Simulation summary

[DFT (PBEsol)] WN₂ [Fd3̄m], Nb_W center, 1 in 8: substitution energy E_sub = 0.4 eV
[DFT (r2SCAN)] MgSc₂SnO₆ [R3], Ag_Mg center, 1 in 4: substitution energy E_sub = 6.8 eV
[r2SCAN+rVV10] IrCo₆Ni₅ [Cmmm], Pd_Co center (next to 4 Co, 2 Ir and 6 Ni), 1 in 18 (remark: doubtful: it includes the strain energy of another functional's geometry): substitution energy E_sub = 0.3 eV
[PET-OMat-S (machine-learned potential)] Cu₂InAlSe₄ [I4̄2m], Cd_In center, 1 in 4: substitution energy E_sub = 0.0 eV
[PET-OMat-S+D3(BJ) (machine-learned potential)] In7AsSb6 [I-4m2], Cd substituting for In (site 2 of 4), 1 in 14: substitution energy E_sub = 0.5 eV
[revTPSS] MgCr₂O₄ [I4₁/amd], Cd_Cr center, 1 in 8 (remark: doubtful: it includes the strain energy of another functional's geometry): substitution energy E_sub = 3.6 eV
[DFT (r2SCAN)] La₁₀Ge₃As₃ [P6̄2m], Ga_Ge center, 1 in 6: substitution energy E_sub = 0.9 eV
[DFT (PBEsol)] LiMnO₂ [Fddd], Pb_Li center, 1 in 8: substitution energy E_sub = 5.3 eV
[hybrid DFT (HSE06)] Zr₆IrSn₂ [P6̄2m], In_Sn center, 1 in 6: substitution energy E_sub = 0.8 eV
[SevenNet-0 (machine-learned potential)] BaSrSn₂Se₄ [P2/m], Bi_Se center (next to 1 Ba, 3 Sn and 2 Sr), 1 in 16: substitution energy E_sub = 1.5 eV
[hybrid DFT (HSE06)] Pt₅Pd₃ [R3̄m], Au_Pd center, 1 in 12 (remark: doubtful: it includes the strain energy of another functional's geometry): substitution energy E_sub = 0.2 eV
[hybrid DFT (HSE06)] orthorhombic LaInO₃, Y_La center, 1 in 8 (remark: doubtful: it includes the strain energy of another functional's geometry): substitution energy E_sub = 0.0 eV
[r2SCAN+rVV10] Ga₄Al₄TeSe₇ [P3m1], Zn_Ga center (site 2 of 4), 1 in 16 (remark: doubtful: it includes the strain energy of another functional's geometry): substitution energy E_sub = 0.9 eV
[hybrid DFT (HSE06)] Pt₂Si₃ [P6₃/mmc], Co_Si center (4-fold site), 1 in 18 (remark: doubtful: it includes the strain energy of another functional's geometry): substitution energy E_sub = 1.9 eV
[DFT (r2SCAN)] monoclinic Pt₃Si, Au_Pt center (site 1 of 3), 1 in 24: substitution energy E_sub = 0.9 eV
[hybrid DFT (HSE06)] Pd₃S [Cmcm], Br_S center, 1 in 8: substitution energy E_sub = 1.7 eV
[TM] Ti₄BN₂ [Cmcm], C_N center, 1 in 12 (remark: doubtful: it includes the strain energy of another functional's geometry): substitution energy E_sub = 2.0 eV
[rev-vdW-DF2] D024 TiPt₃, Si_Pt center (site 2 of 2), 1 in 24 (remark: doubtful: it includes the strain energy of another functional's geometry): substitution energy E_sub = 0.7 eV
[SevenNet-l3i5 (machine-learned potential)] Be₂CuGaS₄ [I4̄2m], Sn_Ga center, 1 in 4: substitution energy E_sub = 1.4 eV
[hybrid DFT (HSE06)] LaPt4Pd [P-6m2], Li substituting for Pd, 1 in 6: substitution energy E_sub = -0.5 eV
[PET-OMat-S (machine-learned potential)] Sm3AlC [Pm-3m], Si substituting for Al, 1 in 8: substitution energy E_sub = -0.5 eV
[hybrid DFT (HSE06)] Ag2HgSnSe4 [Pmn21], Mo substituting for Ag, 1 in 8 (remark: doubtful: it includes the strain energy of another functional's geometry): substitution energy E_sub = 2.2 eV
[r2SCAN+SOC] Ba2SrIn2As4 [P-1], Ge substituting for As (3-fold site), 1 in 16 (remark: doubtful: it includes the strain energy of another functional's geometry): substitution energy E_sub = 1.3 eV
[hybrid DFT (HSE06)] BaSrPdAg [F4̄3m], Ni_Ag center, 1 in 8 (remark: doubtful: it includes the strain energy of another functional's geometry): substitution energy E_sub = 0.8 eV
[PET-OMat-S (machine-learned potential)] Sc₂TiN₃ [I4/mmm], B_N center (next to 5 Sc and 1 Ti), 1 in 15: substitution energy E_sub = 4.4 eV
[DFT (PBEsol)] Cr₃Ga₄ [C2/m], vanadium dopant on a Cr site (next to 5 Cr and 7 Ga), 1 in 18: substitution energy E_sub = -0.5 eV
[DFT (r2SCAN)] PtPd₃Ga₄ [R3], In_Pd center, 1 in 12 (remark: doubtful): substitution energy E_sub = 1.8 eV
[rVV10] HfTaS₂Se₂ [P3m1], Cl_S center (next to 3 Hf), 1 in 8: substitution energy E_sub = 0.0 eV
[r2SCAN+rVV10] ZrP2O7 [Pnnm], Si substituting for P, 1 in 8: substitution energy E_sub = 0.9 eV
[DFT (r2SCAN)] MnPtNi₂N [P4/mmm], Fe_Mn center, 1 in 8: substitution energy E_sub = 0.8 eV
[r2SCAN+D3(BJ)] In₇AlP₂Sb₆ [Pm], Ti_In center (site 3 of 7), 1 in 14: substitution energy E_sub = 0.5 eV
[DFT (r2SCAN)] Mg2Zn3S4Se [I-4m2], Cl substituting for S (next to 4 Zn), 1 in 12: substitution energy E_sub = 2.0 eV